Calculated properties

- ZnMnCl₄ in Fdd2: r²SCAN+U+rVV10 density ρ 3.42 g/cm^3, decomposition energy ΔEd (compound minus competing phases) 38 meV atom⁻¹
- Be₃Co₂O₅ in Cc: r²SCAN+U density ρ 4.33 g/cm^3
- AgSnBr₃ in R3c: r²SCAN+rVV10 density ρ 4.98 g/cm^3, decomposition energy ΔEd (compound minus competing phases) 39 meV atom⁻¹, cohesive energy Ec 2.85 eV atom⁻¹
- YbNi2H6 in P6/mmm: r²SCAN density ρ 7.26 g/cm^3, cohesive energy Ec 3.18 eV atom⁻¹, D(EF) 0.466 per eV per atom
- Cs2TcNCl5 in I4mm: r²SCAN+rVV10 density ρ 3.61 g/cm^3, decomposition energy ΔEd (compound minus competing phases) 138 meV atom⁻¹, cohesive energy Ec 3.66 eV atom⁻¹
- Mn(SeO₃)₂ in P2₁/c: r²SCAN+rVV10 density ρ 4.22 g/cm^3, decomposition energy ΔEd (compound minus competing phases) -50 meV atom⁻¹, cohesive energy Ec 4.13 eV atom⁻¹
- Gd₅Pt₂In₄ in Pbam: r²SCAN density ρ 9.93 g/cm^3, cohesive energy Ec 4.63 eV atom⁻¹, D(EF) 0.51 per eV per atom
- 3C-SiC in F-43m: PBE density ρ 3.17 g/cm^3, decomposition energy ΔEd (compound minus competing phases) -203 meV atom⁻¹, cohesive energy Ec 6.41 eV atom⁻¹; vs expt.: density 3.18 g/cm³ (β, 298 K, whisker), cohesive energy 6.34 eV per atom (β (cubic))
- Rb₃CuCl₅ in C2/c: r²SCAN+rVV10 density ρ 3.16 g/cm^3, decomposition energy ΔEd (compound minus competing phases) 53 meV atom⁻¹, cohesive energy Ec 3.24 eV atom⁻¹
- Tb₃Ta₂B₁₀ in C2/m, spin-paired calculation: PBE density ρ 9.71 g/cm^3, D(EF) 0.14 per eV per atom
- BiCd₂I₇ in P1̄: r²SCAN+rVV10 density ρ 5.21 g/cm^3, decomposition energy ΔEd (compound minus competing phases) 57 meV atom⁻¹, cohesive energy Ec 2.11 eV atom⁻¹
- K₂MnCl₄ in Cmce: r²SCAN+U+rVV10 density ρ 2.38 g/cm^3, decomposition energy ΔEd (compound minus competing phases) 18 meV atom⁻¹
- ReSi in P213: PBE density ρ 12.89 g/cm^3, decomposition energy ΔEd (compound minus competing phases) 36 meV atom⁻¹, cohesive energy Ec 6.48 eV atom⁻¹, D(EF) 0.67 per eV per atom; vs expt.: density 13.07 g/cm³ (FeSi type)
- V3Co in Pm-3n: r²SCAN density ρ 7.15 g/cm^3, cohesive energy Ec 4.85 eV atom⁻¹, D(EF) 0.50 per eV per atom
- Os₂SiB₂ in I4/mmm: r²SCAN density ρ 13.52 g/cm^3, cohesive energy Ec 7.02 eV atom⁻¹, D(EF) 0.108 per eV per atom
- ZnPd₂O₄ in I4₁/amd: r²SCAN density ρ 6.94 g/cm^3, decomposition energy ΔEd (compound minus competing phases) 145 meV atom⁻¹, cohesive energy Ec 3.73 eV atom⁻¹